Simulation summary

Cd4SnSiO8 (space group P2/m) was studied in HSE06 (remark: doubtful: the cell and its end members may not have kept one structure), where its mixing enthalpy with respect to Pbam Cd2SnO4 and Pbam Cd2SiO4 equals 23.20 meV atom⁻¹.